LaRhPtGa2 in P4/nmm; r²SCAN; average atomic basin volume of lanthanum from Bader analysis: 21.2 Å3; average atomic basin volume of rhodium from Bader analysis: 22.6 Å3; average atomic basin volume of platinum from Bader analysis: 22.4 Å3; average atomic basin volume of gallium from Bader analysis: 14.8 Å3